First-principles data

formula  space group  theory  total releasable H<sub>2</sub> content by weight [%]
Be<sub>2</sub>MgH<sub>6</sub>  P2<sub>1</sub>/c  DFT (r2SCAN)  12.50